Computed values

When orthorhombic In2GaAsSb2 (Imm2) is calculated with r2SCAN meta-GGA, the energy of formation is -0.26 eV/atom.
We ran DFT (PBE) on antiperovskite Ca3SnO (Pm-3m) (remark: without LO-TO splitting) and found that its top optical phonon is 280 cm-1.
When B1 ZrC (under 15 GPa) is calculated with DFT (PBEsol), the lattice constant a is 4.584 Å, the density is 7.118 g/cm³, the mean distance to the nearest neighbour is 2.292 Å, the shortest distance from C to its first shell of neighbours is 2.292 Å, the longest distance from C to its first shell of neighbours is 2.292 Å and the change in volume is -5.518 %. Experimentally, ZrC (Fm-3m) at ambient pressure has a density of 6.7 g/cm³ (ceramic, bulk density). Experimentally, ZrC (NaCl type, Fm-3m) at ambient pressure has a = 4.683 Å (296 K).
When monoclinic In2Ga2AlAs5 (Cm) (uniaxially strained by +1.5% along [001]) is calculated with MACE-MPA-0 (machine-learned potential), the energy relative to the unstrained cell is 0.714 meV/atom and the uniaxial stress, positive in tension is 0.623 GPa.